hexagonal CsNb3O6 in #189 by r²SCAN+rVV10 => modulus of elasticity in shear 40 GPa, Young modulus 103 GPa
triclinic CsMg4B3N6 in #2 by r2SCAN => modulus of elasticity in shear 20 GPa, Young modulus 53 GPa
orthorhombic TiTa2Co2CuInSn2 in #44 by r2SCAN => modulus of elasticity in shear 81 GPa, Young modulus 207 GPa
tetragonal Nb2MoO3 in #123 by PBEsol => modulus of elasticity in shear 131 GPa, Young modulus 338 GPa
hexagonal Nb2OsAl3 in #194 by r2SCAN => modulus of elasticity in shear 105 GPa, Young modulus 266 GPa
trigonal Ti14W4B4C17 in #164 by r2SCAN => modulus of elasticity in shear 184 GPa, Young modulus 453 GPa
hexagonal NaZn4Ga in #187 by r²SCAN+rVV10 => modulus of elasticity in shear 31 GPa, Young modulus 79 GPa
InAl4Sb4As in R3m by r²SCAN+rVV10 => modulus of elasticity in shear 31 GPa, Young modulus 80 GPa
tetragonal HfRu8Si7 in #123 by r2SCAN => modulus of elasticity in shear 105 GPa, Young modulus 278 GPa
V2Tc in Cmmm by r2SCAN => modulus of elasticity in shear 97 GPa, Young modulus 257 GPa
rhombohedral CsSc11Te8Se8 in #166 by r²SCAN+rVV10 => modulus of elasticity in shear 15 GPa, Young modulus 37 GPa
MgCr3N4 in Pm-3m by r2SCAN => modulus of elasticity in shear 187 GPa, Young modulus 450 GPa
Sc2SiTe in Cmcm by r2SCAN => modulus of elasticity in shear 39 GPa, Young modulus 92 GPa
triclinic Ca2Ni5O12 in #2 by r²SCAN+U => modulus of elasticity in shear 50 GPa, Young modulus 132 GPa
orthorhombic Ge3SeS2 in #62 by r²SCAN+rVV10 => modulus of elasticity in shear 21 GPa, Young modulus 51 GPa
orthorhombic Hf3Si2As4 in #59 by r2SCAN => modulus of elasticity in shear 77 GPa, Young modulus 192 GPa
triclinic CsLiSn2 in #2 by r²SCAN+rVV10 => modulus of elasticity in shear 8 GPa, Young modulus 20 GPa
trigonal Li6Zn2P in #164 by r2SCAN => modulus of elasticity in shear 29 GPa, Young modulus 72 GPa
hexagonal Ca2MnIn2As2Te2 in #194 by r²SCAN+rVV10 => modulus of elasticity in shear 32 GPa, Young modulus 79 GPa
LaY2In3O9 in P63cm by r2SCAN => modulus of elasticity in shear 60 GPa, Young modulus 159 GPa
tetragonal RaAc11Sb4Te8 in #123 by r²SCAN+rVV10 => modulus of elasticity in shear 26 GPa, Young modulus 67 GPa
cubic KWO3 in #221 by r²SCAN+rVV10 => modulus of elasticity in shear 140 GPa, Young modulus 348 GPa
orthorhombic Mo2GaB2 in #59 by PBEsol => modulus of elasticity in shear 161 GPa, Young modulus 400 GPa
Zr4Ti3Ge2C6 in P63/mmc by PBEsol => modulus of elasticity in shear 132 GPa, Young modulus 323 GPa
orthorhombic Ca3SbAs in #62 by r²SCAN+rVV10 => modulus of elasticity in shear 20 GPa, Young modulus 51 GPa
tetragonal V2CuAl5 in #123 by r2SCAN => modulus of elasticity in shear 85 GPa, Young modulus 208 GPa
rhombohedral NiIr3Pt3Au3 in #166 by r2SCAN => modulus of elasticity in shear 68 GPa, Young modulus 186 GPa
Sc2SbAs in R-3m by r2SCAN => modulus of elasticity in shear 49 GPa, Young modulus 122 GPa
tetragonal RhIr4 in #87 by r2SCAN => modulus of elasticity in shear 224 GPa, Young modulus 556 GPa
triclinic Cu2Ti5O12 in #2 by r²SCAN+U+rVV10 => modulus of elasticity in shear 60 GPa, Young modulus 162 GPa
tetragonal Ba2Sc2SnSb in #129 by r²SCAN+rVV10 => modulus of elasticity in shear 19 GPa, Young modulus 49 GPa
LiCo2Ni in Immm by r2SCAN => modulus of elasticity in shear 49 GPa, Young modulus 128 GPa